(0001) face of hexagonal-phase La2O3 after hydroxylation, with OH at an areal density of 10.0 nm⁻², Cl atom (in Cl3Ti; bonded to Ti, and to La of the surface; accepting 2 H bonds from O; one of 2 alike) of the adsorbed product of the step O-H* + TiCl4 → O-TiCl3* + HCl, coverage 0.83 per nm² / r²SCAN on r²SCAN+rVV10 geometries (remark: one of several forms of this termination; the surface is metastable, as it has a lower form; the product may have lower forms; a little less sure, as it converged slowly) / Bader atomic charge q(Cl) in the core-hole final state, hole charge counted: 0.02 e / ΔN_Bader of the adsorbate (core-hole state minus ground state, overestimates charge transfer): 0.24
bare Rh(111), Cl atom (in Cl4W; bonded to W, and to Rh of the surface; one of 3 alike) of the adsorbed product of the step WCl5 → WCl4* + Cl*, coverage 1.01 per nm² / r²SCAN on r²SCAN+rVV10 geometries (remark: the product may have lower forms) / ground-state Bader charge of Cl: -0.47 e / Bader atomic charge q(Cl) in the core-hole final state, hole charge counted: -0.01 e / ΔN_Bader of the adsorbate (core-hole state minus ground state, overestimates charge transfer): 0.77 / difference between the highest and lowest initial-state Cl 2p3/2 shifts of like atoms: 0.34 eV
bare β-Ga2O3(010), Cl atom (bonded to 2 Ga of the surface) of reacted ZrCl4 (split into Cl3Zr (on Ga and O) and Cl (on Ga)), coverage 0.73 per nm² / r²SCAN on r²SCAN+rVV10 geometries (remark: the surface is metastable, as it has a lower form; other products may be lower) / ground-state Bader charge of Cl: -0.52 e / Bader atomic charge q(Cl) in the core-hole final state, hole charge counted: 0.10 e / ΔN_Bader of the adsorbate (core-hole state minus ground state, overestimates charge transfer): 0.30
bare monoclinic HfO2(-111), Cl atom (bonded to 2 Hf of the surface) of reacted SiH3Cl (split into SiH3 (on O) and Cl (on Hf)), coverage 0.76 per nm² / r²SCAN on r²SCAN+rVV10 geometries (remark: other products may be lower) / ground-state Bader charge of Cl: -0.71 e / Bader atomic charge q(Cl) in the core-hole final state, hole charge counted: 0.03 e / ΔN_Bader of the adsorbate (core-hole state minus ground state, overestimates charge transfer): 0.24